Simulation summary

At the ωB97M-V//ωB97X-D3(BJ) level, the gas-phase dissociation ZnMe2(NMe3) → ZnMe2 + NMe3 (remark: not checked against measurements) shows a BDE at 0 K of 0.40 eV.

According to ωB97M-V//ωB97X-D3(BJ), the gas-phase dissociation SnCl3(OEt) → SnCl3 + OEt (remark: not checked against measurements; a structure keeps a stray imaginary mode) has a BDE at 0 K of 3.03 eV.

At the PBE0-D3(BJ)//ωB97X-D3(BJ) level, the reaction SnCl3I(g) → SnCl3(g) + I(g) (remark: not checked against measurements) shows a BDE at 0 K of 2.41 eV.

According to ωB97M-V//ωB97X-D3(BJ), the gas-phase dissociation BCl3(thf) → BCl3 + THF (thf: tetrahydrofuran) (remark: not checked against measurements) has a BDE at 0 K of 0.78 eV.

According to r2SCAN-D4//ωB97X-D3(BJ), the gas-phase dissociation Mg(iPr)Cl → Mg(iPr) + Cl (remark: not checked against measurements) has a BDE at 0 K of 4.76 eV.

According to B2GP-PLYP-D3(BJ)//ωB97X-D3(BJ), the gas-phase dissociation V(OMe)4 → V(OMe)3 + OCH3 (remark: not checked against measurements) has a BDE at 0 K of 3.72 eV.

According to ωB97M-V//ωB97X-D3(BJ), the gas-phase dissociation ZrCl4(NHMe2) → ZrCl4 + HNMe2 (remark: not checked against measurements) has a BDE at 0 K of 1.11 eV.

According to r2SCAN-D4//ωB97X-D3(BJ), the gas-phase dissociation SeO3 → SeO2 + O (remark: not checked against measurements) has a BDE at 0 K of 2.23 eV.

According to B2GP-PLYP-D3(BJ)//ωB97X-D3(BJ), the reaction POF3(g) → POF2(g) + F(g) (remark: not checked against measurements) has a BDE at 0 K of 5.97 eV.

According to PBE0-D3(BJ)//ωB97X-D3(BJ), the gas-phase dissociation SiMe3(NEtMe) → SiMe2(NEtMe) + CH3 (remark: not checked against measurements) has a BDE at 0 K of 3.70 eV.

At the PBE0-D3(BJ)//ωB97X-D3(BJ) level, the gas-phase dissociation Cu(nacnac)(CO) → Cu(CO) + nacnac (nacnac: N,N'-dimethyl-2,4-pentanediiminato) (remark: not checked against measurements) shows a BDE at 0 K of 4.31 eV.

According to r2SCAN-D4//ωB97X-D3(BJ), the gas-phase dissociation CH2OMe → CH3OCH + H (parent molecule: methoxymethyl radical) (remark: not checked against measurements) has a BDE at 0 K of 3.69 eV.

At the ωB97M-V//ωB97X-D3(BJ) level, the gas-phase dissociation ZnCl2(NCMe) → ZnCl2 + MeCN (NCMe: acetonitrile) (remark: not checked against measurements) shows a BDE at 0 K of 0.61 eV.

At the CCSD(T)//ωB97X-D3(BJ) level, the gas-phase dissociation Zn(allyl)Me → Zn(allyl) + CH3 (remark: not checked against measurements) shows a BDE at 0 K of 3.12 eV.

At the CCSD(T)//ωB97X-D3(BJ) level, the reaction GeH2(AsH3)(g) → GeH(AsH3)(g) + H(g) (remark: not checked against measurements) shows a BDE at 0 K of 2.95 eV.

At the PBE0-D3(BJ)//ωB97X-D3(BJ) level, the gas-phase dissociation MoCl4(PMe3)2 → MoCl4(PMe3) + PMe3 (remark: not checked against measurements) shows a BDE at 0 K of 1.41 eV.

According to PBE0-D3(BJ)//ωB97X-D3(BJ), the gas-phase dissociation MoO2Cl2(py) → MoO2Cl2 + pyridine (py: pyridine) (remark: not checked against measurements) has a BDE at 0 K of 0.79 eV.

According to ωB97M-V//ωB97X-D3(BJ), the gas-phase dissociation Ga(allyl) → Ga + allyl (remark: not checked against measurements) has a BDE at 0 K of 2.25 eV.

According to PBE0-D3(BJ)//ωB97X-D3(BJ), the loss of CO from Ni(CO)(PF3) to give Ni(PF3) in the gas phase (remark: not checked against measurements) has a BDE at 0 K of 1.95 eV.

According to ωB97M-V//ωB97X-D3(BJ), the reaction SiH3(OAc)(g) → SiH2(OAc)(g) + H(g) (remark: not checked against measurements) has a BDE at 0 K of 4.00 eV.

According to B2GP-PLYP-D3(BJ)//ωB97X-D3(BJ), the reaction TiFCl2(g) → TiFCl(g) + Cl(g) (remark: not checked against measurements) has a BDE at 0 K of 4.66 eV.

According to B2GP-PLYP-D3(BJ)//ωB97X-D3(BJ), the gas-phase dissociation CoMe(CO)4 → Co(CO)4 + CH3 (remark: not checked against measurements; the double hybrid and the other functionals disagree; spin-contaminated) has a BDE at 0 K of 2.89 eV.

At the ωB97M-V//ωB97X-D3(BJ) level, the unimolecular decomposition of CH3CF=CH2 to CH3CCH2 + F in the gas phase (parent molecule: 2-fluoropropene) (remark: not checked against measurements) shows a BDE at 0 K of 5.38 eV.

According to ωB97M-V//ωB97X-D3(BJ), the reaction COI2(g) → CI2(g) + O(g) (remark: not checked against measurements) has a BDE at 0 K of 7.42 eV.